Formula & Symmetry & Case & Theory & a-axis κ$_{ph}$ within one 100 nm crystallite [W/(m·K)] & Grain-interior phonon thermal conductivity parallel to b at 100 nm grain size [W/(m·K)] & c-axis κ$_{ph}$ within one 100 nm crystallite [W/(m·K)] \\
\hline
CuSe$_2$O$_5$ & C2/c, No. 15 & at 300 K & r2SCAN+rVV10 & 1.5 & 1.6 & 2.1 \\